Computed values

DFT (PBEsol) gives the neutral Ca vacancy (V<sub>Ca</sub>) in trigonal Ca<sub>3</sub>Ag<sub>3</sub>AsP<sub>2</sub> (space group P3) (27-atom supercell, elemental reference states) a defect formation energy of 3.85 eV. DFT (PBE) gives a neutral P-on-S antisite in Li3PS4 (space group I-42m) (32-atom cell, from the pure elements) (remark: doubtful: it includes the strain energy of another functional's geometry) a defect formation energy of 2.45 eV.